{"formula": "monoclinic Hf₄AgSi₄", "sg": "C2/m", "xc": "r2SCAN", "nearest-neighbour spacing d(Si–Si) [angstrom]": 2.37, "closest Ag–Si contact distance [angstrom]": 2.50, "closest Hf–Si contact distance [angstrom]": 2.67}
{"formula": "RbAuGeSe3", "sg": "C2/m", "xc": "r2SCAN+rVV10", "principal component of the electric field gradient at the rubidium site [×10²¹ V/m²]": 3.66, "(V_xx − V_yy)/V_zz at the Rb site": 0.04, "abs(C_Q) for Rb [MHz]": 11.8, "highest pure quadrupole resonance frequency of rubidium [MHz]": 5.91, "principal component of the electric field gradient at the germanium site [×10²¹ V/m²]": 5.35, "(V_xx − V_yy)/V_zz at the Ge site": 0.97}
{"formula": "ZrTaN", "sg": "P4/nmm", "xc": "r2SCAN", "reflectance at a wavelength of 450 nm [%]": 40, "reflectance at a wavelength of 550 nm [%]": 54, "reflectance at a wavelength of 633 nm [%]": 59, "reflectance at a wavelength of 650 nm [%]": 59}
{"formula": "TiMnIr2", "sg": "P4/mmm", "xc": "r2SCAN", "abs(C_Q) for Mn [MHz]": 8.21, "highest pure quadrupole resonance frequency of manganese [MHz]": 2.46}
{"formula": "FeNi12Al3", "sg": "P4/mmm", "xc": "r2SCAN", "mean Fe Bader volume [Å3]": 10.0, "mean Ni Bader volume [Å3]": 12.5, "mean Al Bader volume [Å3]": 5.0}
{"formula": "tetragonal Y₂Rh₃IrGa₄", "sg": "P-4m2", "xc": "r2SCAN", "stiffness coefficient c11 [GPa]": 193, "stiffness coefficient c12 [GPa]": 103, "stiffness coefficient c13 [GPa]": 121, "stiffness coefficient c33 [GPa]": 188, "stiffness coefficient c44 [GPa]": 25.0, "stiffness coefficient c66 [GPa]": 39.5}
{"formula": "tetragonal Li₂SrSnO₄", "sg": "I-42m", "xc": "r2SCAN", "average electron effective mass [m_0]": 0.47}
{"formula": "Ti6P2O", "sg": "C2/m", "xc": "r2SCAN", "absorptive part of the interband relative permittivity at 0.5 eV": 72, "absorptive part of the interband relative permittivity at 0.75 eV": 47, "absorptive part of the interband relative permittivity at 1 eV": 33, "absorptive part of the interband relative permittivity at 1.25 eV": 28, "absorptive part of the interband relative permittivity at 1.5 eV": 25, "absorptive part of the interband relative permittivity at 2 eV": 24}
{"formula": "orthorhombic Ag₂Au₃Zn₂", "sg": "Immm", "xc": "r2SCAN", "unscreened Drude ħω_p [eV]": 7.25, "smallest principal value of unscreened ħω_p [eV]": 6.30, "Q_LSP (−ε′/ε″) at 633 nm": 1.3, "absorptance averaged over the solar spectrum in the opaque limit [%]": 24, "T_vis of a 10 nm film [%]": 32, "width of the photon-energy range with hyperbolic dispersion [eV]": 0.00}
{"formula": "Nd2O2(O2)", "sg": "C2/m", "xc": "r2SCAN", "average electron effective mass [m_0]": 0.92}
{"formula": "FrRb5F6", "sg": "C2/m", "xc": "HSE06", "calculated smallest valence-to-conduction band separation at the same k-point [eV]": 7.19, "calculated band-gap energy (incl. SOC) [eV]": 6.99, "calculated lowest direct energy gap with spin–orbit effects [eV]": 6.99}
{"formula": "orthorhombic BaAuZn₂", "sg": "Cmcm", "xc": "r2SCAN", "average Ba Bader charge [e]": 1.23, "average Au Bader charge [e]": -1.14, "average Zn Bader charge [e]": -0.04}